Simulation summary

## wurtzite BeSe (space group P6₃mc, No. 186), interstitial Cu atom
r2SCAN with HSE06 band edges results
FWHM at 300 K of the luminescence from hole capture by a centre of charge 0: 0.37 eV